Crystal & Symmetry & Theory & Cell volume per atom [A^3/atom] \\
\hline
MnRuO3(SO4) & P-1 & HSE06+D3 & 11.6 \\
orthorhombic titanium osmium copper telluride (Ti8OsCu2Te) & Pmmm & HSE06+D3 & 15.3 \\
hexagonal barium rhenium oxide (BaReO3) & P6_3/mmc & HSE06 & 13.5 \\
orthorhombic manganese thorium oxide (MnThO3) & Pnma & r2SCAN+U & 13.2 \\
Ni2MoSe5 & P2/c & r2SCAN+rVV10 & 19.1 \\
monoclinic cobalt zirconium selenide (Co2ZrSe3) & C2/m & r2SCAN+rVV10 & 21.1 \\
Zn3NiS5 & Pmn21 & r2SCAN+rVV10 & 18.0 \\
trigonal indium gallium sulfide (InGaS) & P-3m1 & r2SCAN+rVV10 & 23.5 \\
orthorhombic Ca1 Mg1 Pb1 Sn1 Te4 & Pmmm & r2SCAN+rVV10 & 31.3 \\
monoclinic YNiO3 perovskite & - & r2SCAN+U & 10.6 \\
CuMgCrTe3 & P3m1 & r2SCAN+rVV10 & 23.9 \\
tetragonal B2 S2 Se1 & I-42d & r2SCAN+rVV10 & 20.1 \\